{"compound": "RbAgCl2", "space_group": "Cmcm", "method": "r2SCAN+rVV10", "hole mass (along c) [m_e]": 0.77, "hole mass (along b) [m_e]": 3.4, "hole mass (along a) [m_e]": 5.7}
{"compound": "BaBiZnF7", "space_group": "No. 14", "method": "r2SCAN", "calculated least direct gap [eV]": 5.79, "calculated band gap with spin-orbit coupling [eV]": 4.86}
{"compound": "Rb6Si2OS6", "space_group": "No. 14", "method": "r2SCAN+rVV10", "mean Bader basin volume (Rb) [Å³]": 28.4, "mean Bader basin volume (Si) [Å³]": 4.9, "mean Bader basin volume (O) [Å³]": 16.4, "mean Bader basin volume (S) [Å³]": 37.7}
{"compound": "CuPtPSe2", "space_group": "No. 36", "method": "r2SCAN", "electrons per atom (filled shells, Cu 3d)": 9.7, "band centre from the Fermi level (filled shells, Cu 3d) [eV]": -2.71, "electrons per atom (filled shells, Pt 5d)": 8.6, "band centre from the Fermi level (filled shells, Pt 5d) [eV]": -4.94, "electrons per atom (filled shells, P 3p)": 3.3, "band centre from the Fermi level (filled shells, P 3p) [eV]": -5.15}
{"compound": "K2ZnSnTe4", "space_group": "No. 121", "method": "r2SCAN+rVV10 shifted to the HSE06 gap", "refractive index at long wavelengths": 2.72, "electronic permittivity": 7.37, "refractive index at 589 nm": 3.32, "birefringence at long wavelengths": 0.379, "birefringence at 589 nm": 0.507, "onset of direct absorption at 1 per μm [eV]": 2.15}
{"compound": "rock-salt cadmium sulphide", "space_group": "No. 225", "method": "r2SCAN", "gap slope with pressure [meV/GPa]": -0.4, "calculated gap slope with log volume [eV]": 0.03, "calculated least direct gap slope with log volume [eV]": -7.31, "hydrostatic bulk modulus [GPa]": 82.5, "expt.": "CdS (P63mc): bulk modulus 62 GPa; CdS (wurtzite, P63mc): pressure slope of the gap 45 meV/GPa (direct gap)"}
{"compound": "La5RhGe2", "space_group": "No. 55", "method": "r2SCAN", "volume [Å³/atom]": 29.2}
{"compound": "Rb2LiIrCl6", "space_group": "No. 164", "method": "r2SCAN+rVV10", "electron density of states mass [m_e]": 3.9, "effective density of conduction states at 300 K [per cm³]": 1.9e+20, "distance to the next conduction band [eV]": 0.36, "hole mass [m_e]": 3.1, "hole density of states mass [m_e]": 6.0, "effective density of valence states at 300 K [per cm³]": 3.7e+20}